Calculated properties

1. atomic H on RuAl(100), Al termination, precovered by 13.6 H per nm², lateral cell area: 1.61 nm²: RPBE//rev-vdW-DF2 (remark: the same calculation in rev-vdW-DF2 missed its lab check on clean surfaces; the clean surface's cell may differ in width) change in adsorption energy from the clean surface (positive if weaker) 0.02 eV
2. Al adatom on Mo(110) precovered with 14.3 Al atoms per nm², lateral cell area: 1.75 nm²: RPBE//rev-vdW-DF2 (remark: the same calculation in rev-vdW-DF2 missed its lab check on clean surfaces; the clean surface's cell may differ in width) change in adsorption energy from the clean surface (positive if weaker) 0.39 eV
3. MoBr4(ads) on Mo3Si(110) with Si termination and a precoverage of 8.9 Si/nm², lateral cell area: 1.35 nm²: optB88-vdW//rev-vdW-DF2 (remark: the same calculation in rev-vdW-DF2 missed its lab check on clean surfaces; an adsorbed state may be short-lived; it may split as it lands) change in adsorption energy from the clean surface (positive if weaker) 1.12 eV
4. SiHCl3 adsorbed on the Ni/Si-terminated (111) surface of NiSi precovered with Ni at 7.8 nm⁻², lateral cell area: 1.16 nm²: optB88-vdW//rev-vdW-DF2 (remark: the same calculation in rev-vdW-DF2 missed its lab check on clean surfaces; an adsorbed state may be short-lived; it may split as it lands; it binds differently on the clean surface) change in adsorption energy from the clean surface (positive if weaker) -1.07 eV
5. atomic I adsorbed on Rh(111) precovered with 2.5 Me-amd per nm², 1.57 nm² cell, Me-amd: N,N'-dimethylacetamidinate: r²SCAN+rVV10//rev-vdW-DF2 (remark: the same calculation in rev-vdW-DF2 missed its lab check on clean surfaces; the slab's lower magnetic state isn't used; the clean surface's cell may differ in width) change in adsorption energy from the clean surface (positive if weaker) -0.04 eV
6. AlH(CH3) adsorbed on Al-terminated θ-CuAl2(001) precovered with 1.1 iPr-amd per nm², 1.83 nm² cell, iPr-amd: N,N'-diisopropylacetamidinate: RPBE//rev-vdW-DF2 (remark: the same calculation in rev-vdW-DF2 missed its lab check on clean surfaces; the clean surface's cell may differ in width) change in adsorption energy from the clean surface (positive if weaker) 0.29 eV
7. SiH3N(CH3)2 adsorbed on Si-terminated NiSi2(111) precovered with 3.5 N(CH3)2 per nm², 1.15 nm² cell: RPBE//rev-vdW-DF2 (remark: the same calculation in rev-vdW-DF2 missed its lab check on clean surfaces; it binds differently on the clean surface) change in adsorption energy from the clean surface (positive if weaker) 0.33 eV
8. Ti(CH3)Cl3 on Si-terminated C54 TiSi2(111) with preadsorbed CH3 (8.8 nm⁻²), lateral cell area: 1.36 nm²: r²SCAN+rVV10//rev-vdW-DF2 (remark: the same calculation in rev-vdW-DF2 missed its lab check on clean surfaces; the surface itself rearranges; an adsorbed state may be short-lived; it may split as it lands; may include a further rebuilding of the surface; it binds differently on the clean surface) change in adsorption energy from the clean surface (positive if weaker) 0.63 eV
9. AlH(CH3)2 on Al/Co-terminated CoAl(110) with 6.6 preadsorbed Cl atoms/nm², lateral cell area: 0.91 nm²: RPBE//rev-vdW-DF2 (remark: the same calculation in rev-vdW-DF2 missed its lab check on clean surfaces; an adsorbed state may be short-lived; it may split as it lands) change in adsorption energy from the clean surface (positive if weaker) 0.91 eV
10. SiH3SiHSiH3 adsorbed on Si-terminated NbSi2(10-12) precovered with 5.2 I per nm², lateral cell area: 1.53 nm²: RPBE//rev-vdW-DF2 (remark: the same calculation in rev-vdW-DF2 missed its lab check on clean surfaces; the surface itself rearranges; the layer rearranges into a higher form than its reference, and a lower one may exist; an adsorbed state may be short-lived) change in adsorption energy from the clean surface (positive if weaker) 1.34 eV
11. atomic Ti adsorbed on Al-terminated γ-TiAl(110) precovered with 17.5 Al per nm², lateral cell area: 1.37 nm²: r²SCAN+rVV10//rev-vdW-DF2 (remark: the same calculation in rev-vdW-DF2 missed its lab check on clean surfaces; the energy of spin polarization is rev-vdW-DF2's; the slab's lower magnetic state isn't used) change in adsorption energy from the clean surface (positive if weaker) 0.21 eV
12. CH2CH2OH adsorbed on Ir(111) precovered with 1.9 (EtCp) per nm², 1.61 nm² cell: r²SCAN+rVV10//rev-vdW-DF2 (remark: the same calculation in rev-vdW-DF2 missed its lab check on clean surfaces; the clean surface's cell may differ in width) change in adsorption energy from the clean surface (positive if weaker) 0.26 eV
13. SiH3SiH2 adsorbed on Si-terminated CoSi2(111) precovered with 1.3 iPr-amd per nm², 1.49 nm² cell, iPr-amd: N,N'-diisopropylacetamidinate: optB88-vdW//rev-vdW-DF2 (remark: the same calculation in rev-vdW-DF2 missed its lab check on clean surfaces; a bond is so stretched that an adsorbate may be little more than its pieces; the clean surface was searched harder than the layer; the clean surface's cell may differ in width) change in adsorption energy from the clean surface (positive if weaker) 0.34 eV
14. SiH2Cl adsorbed on Si-terminated MnP-type RhSi(011) (axes b < a < c) precovered with 4.4 CH2CHCH2 per nm², 1.58 nm² cell: r²SCAN+rVV10//rev-vdW-DF2 (remark: the same calculation in rev-vdW-DF2 missed its lab check on clean surfaces; the layer rearranges into a higher form than its reference, and a lower one may exist; an adsorbed state may be short-lived) change in adsorption energy from the clean surface (positive if weaker) 0.80 eV
15. SiCl4 adsorbed on Si-terminated tetragonal MoSi2(112) precovered with 1.8 C6H6 per nm², lateral cell area: 1.65 nm²: r²SCAN+rVV10//rev-vdW-DF2 (remark: the same calculation in rev-vdW-DF2 missed its lab check on clean surfaces; the clean surface's cell may differ in width) change in adsorption energy from the clean surface (positive if weaker) -0.13 eV
16. atomic H adsorbed on Co/Si-terminated CoSi(100) precovered with 3.2 Me-amd per nm², 1.56 nm² cell, Me-amd: N,N'-dimethylacetamidinate: rev-vdW-DF2 (remark: this method missed its lab check on clean surfaces; the layer rearranges into a lower form than its reference; the clean surface's cell may differ in width) change in adsorption energy from the clean surface (positive if weaker) -0.14 eV
17. Ru(hfac)2(CO)2 adsorbed on Ru(0001) precovered with 12.6 Si per nm², 1.59 nm² cell, hfac: hexafluoroacetylacetonate: r²SCAN+rVV10//rev-vdW-DF2 (remark: the same calculation in rev-vdW-DF2 missed its lab check on clean surfaces; an adsorbed state may be short-lived; the layer has a lower arrangement that the search missed; the search may have missed a lower arrangement of the layer; the clean surface was searched harder than the layer) change in adsorption energy from the clean surface (positive if weaker) 2.97 eV
18. Al(CH3)3(ads) on (Al,Sc)-terminated Al3Sc(111) with CH3(ads) already present at 8.6 nm⁻², lateral cell area: 1.16 nm²: rev-vdW-DF2 (remark: this method missed its lab check on clean surfaces; it binds differently on the clean surface) change in adsorption energy from the clean surface (positive if weaker) 0.46 eV
19. RhCl(CO)2(ads) on (Al,Rh)-terminated RhAl(110) with C2H5(ads) already present at 4.0 nm⁻², lateral cell area: 1.01 nm²: r²SCAN+rVV10//rev-vdW-DF2 (remark: the same calculation in rev-vdW-DF2 missed its lab check on clean surfaces; an adsorbed state may be short-lived; it may split as it lands) change in adsorption energy from the clean surface (positive if weaker) 0.18 eV
20. Al(CH3)2 adsorbed on Al-terminated Al3Ta(110) precovered with 8.6 CH3O per nm², 1.4 nm² cell: RPBE//rev-vdW-DF2 (remark: the same calculation in rev-vdW-DF2 missed its lab check on clean surfaces; the surface itself rearranges; the layer rearranges into a higher form than its reference, and a lower one may exist; an adsorbed state may be short-lived; the layer has a lower arrangement that the search missed; it binds differently on the clean surface) change in adsorption energy from the clean surface (positive if weaker) 0.27 eV
21. Si2H6 adsorbed on Si-terminated TaSi2(10-12) precovered with 9.2 Cl per nm², 1.53 nm² cell: RPBE//rev-vdW-DF2 (remark: the same calculation in rev-vdW-DF2 missed its lab check on clean surfaces; the surface itself rearranges; the layer rearranges into a lower form than its reference; it may split as it lands; an adsorbate has partly split; may include a further rebuilding of the surface; the layer is metastable; it binds differently on the clean surface) change in adsorption energy from the clean surface (positive if weaker) 0.62 eV